First-principles data

When decomposition of adsorbed Ir(CH$_2$CHCH$_2$)(CO)$_3$ to adsorbed Ir(CO)$_3$ and adsorbed CH$_2$CHCH$_2$ on Ir(111) with 7.4 preadsorbed O atoms per nm² (surface cell area 1.61 nm²) is calculated with harmonic transition-state theory on rev-vdW-DF2 (remark: this method missed its lab check on clean surfaces' barriers; the barrier may be far too high, as the path may not begin at the reactant's lowest pose; a lower path, on which other bonds change too, may exist; may be too fast, as any rise to the separated fragments isn't counted), the log10 of the reactive sticking coefficient at 300 °C, neglecting site blocking by the layer is -0.4.